Calculated properties

tetragonal YbRu2Si2 (space group I4/mmm, No. 139)
functional: PET-OMat-S (machine-learned potential)
volume per atom: 16 Å3/atom

monoclinic GaAl3PNAs2 (space group Cm, No. 8)
functional: PBEsol
volume per atom: 18 Å3/atom